First-principles data

Within PBEsol on HSE06 geometries, Pd on Si's site in β-Si3N4 in P63/m (charge -2, spin 1, about Cs symmetry, nucleus: Si with 4 N at 1.66 to 1.75 Å, 3.19 Å from the atom with the most spin, mean of 2 alike) is found to have a spin density integrated over the atom's Voronoi cell of 0.016 electrons.

the gas-phase protolysis BF(CH3)2 + HF → BF2CH3 + CH4 was studied in ωB97X-D3(BJ), where its reaction entropy change ΔS at 298 K and a pressure of 1 bar equals 4.0 J/(mol K) and its ZPE contribution to the enthalpy of reaction equals 5.2 kJ mol⁻¹.

an O vacancy with 2 La in place of 2 Hf beside it near the interface of orthorhombic HfO2(100) on amorphous SiO2 (at a depth of 0.7 Å in orthorhombic HfO2, measured from interface 1) was studied in HSE06 hybrid DFT (remark: one site in one model), where its total spin magnetic moment (q = -2) equals 0.00 Bohr magnetons.

Within r²SCAN ΔSCF on r²SCAN+rVV10 geometries, a C atom (bonded to 3 H and C) of intact adsorbed acetic acid on hydroxylated α-Al2O3(1-102), with 4.1 terminal OH and 4.1 bridging OH per nm² (coverage 0.82 per nm²) (remark: a bond of the surface opens) is found to have a C 1s binding energy (referenced to the vacuum level of the adsorbate-free surface, calibrated to one measured line) of 290.04 eV.

Within harmonic transition-state theory on rev-vdW-DF2, the reaction MoH2Cp2* → MoHCp2* + H* on Si-terminated tetragonal MoSi2(112) precovered with 3.0 (Cp) per nm² (1.65 nm² cell) (remark: this method missed its lab check on clean surfaces' barriers; the search may have missed a lower arrangement of the layer; any barrier to entering the layer is left out; may be too fast, as any rise to the separated fragments isn't counted) is found to have a log10(s_r) at 300 °C, with s_r the reactive sticking coefficient without blocking by the layer of -3.6.

Li on Al's site next to Sc on Al's site in wurtzite AlN in P63mc (charge -1, spin 1/2, about Cs symmetry, nucleus: Al with 4 N at 1.88 to 1.91 Å, 2.92 Å from the atom with the most spin) was studied in r²SCAN on HSE06 geometries, where its ²⁷Al quadrupolar coupling constant equals 1.93 MHz and its spin density integrated over the atom's Voronoi cell equals -0.002 electrons.

One phosphorus atom captured by a single vacancy in Co in P6_3/mmc, #194 (ferromagnetic phase) was studied in PBEsol on rescaled RPBE geometries (remark: not checked against measurements), where its log₁₀(N_vac/N_host) for a trapped P fraction of 0.5 at T = 100 °C equals -70.5, its log₁₀(N_vac/N_host) for a trapped P fraction of 0.5 at T = 400 °C equals -39.2 and its log₁₀(N_vac/N_host) for a trapped P fraction of 0.5 at T = 800 °C equals -24.7.

An In atom (bonded to 6 O; 3.04 Å from the defect) at interstitial H (charge +1; as a hydroxyl; nearest metals Ga at 2.4 Å, In at 2.6 Å, In at 2.7 Å, Zn at 2.8 Å and In at 3.0 Å) in amorphous In-Ga-Zn oxide (In:Ga:Zn = 3:1:1) was studied in LAK on r²SCAN geometries (remark: such values missed their lab check, which had only other elements; a learned potential made the glass), where its ¹¹⁵In NMR quadrupolar coupling parameter C_Q equals 173 MHz.